Calculated properties

1. NiRhF6 [R-3], at 600 K: r2SCAN+U median MFP of heat-carrying phonons 14 nm, thermal-conductivity-weighted median phonon group velocity 3.1 km/s, median relaxation time τ of the heat carriers 4.3 ps
2. orthorhombic La2InSbO7 [Imma, No. 74], absolute temperature 600 K: DFT (r2SCAN) a-axis κph within one 100 nm crystallite 1.9 W m⁻¹ K⁻¹, b-axis κph within one 100 nm crystallite 2.3 W m⁻¹ K⁻¹, c-axis lattice thermal conductivity of a single 100 nm grain 1.9 W m⁻¹ K⁻¹